Simulation summary

rhombohedral hafnium zirconium titanium sulfide (HfZrTiS6) (R3) (on the lattice of HfZrTiSe6) was studied in MS2, where its calculated VBM–CBM gap equals 1.0 eV.
Experimentally, unstrained TiO2 (anatase, I41/amd) has a band gap of 3.15 eV. Within PBE0, anatase TiO2 (I41/amd) (+4.5% shear strain between [100] and [001]) is found to have a calculated VBM–CBM gap of 4.4 eV.